DFT results

- antimony arsenide [R3m, #160]: PW91 (remark: doubtful: the cell and its end members may not have kept one structure) energy of mixing from Sb and As in the R-3m structure -11.05 meV/atom
- boron nitride [P-6m2, #187], ultrathin sheet, 3 layers: r²SCAN+rVV10 mean distance to the nearest neighbour 1.444 Å, height between the outermost atoms 6.546 Å, mean spacing of the layers 3.272 Å
- ordered AlP0.5Sb0.5 (11-20) [R3m, #160], 16.6 Å film: LAK ionization potential 4.91 eV
- ordered Mg0.5Cd0.25Zn0.25O (11-20) [R3m, #160], 6.2 Å film: PBE ionization potential 5.23 eV
- MgZrN2 (11-20) [R-3m, #166], 4.8 Å film: PET-OMat-S (machine-learned potential) surface energy 2.66 J/m²
- LaB5P (110) [P4mm, #99], 11.9 Å film: PBE (remark: doubtful: the cells may differ in a second way, such as a distortion that only some of them made, so their differences needn't come from the stated change) work function 3.93 eV
- ordered Cd0.5Zn0.5S [P3m1, #156]: LDA volume 21.4 Å³ per atom
- Y3AlO6 [R3, #146], Zn incorporated on the Al sublattice (Zn_Al), 1 in 4: PBEsol lattice constant a 5.542 Å, lattice constant c 14.28 Å, mean distance from the doped site to its 6 nearest neighbours 2.089 Å, change in volume per atom 1.608 %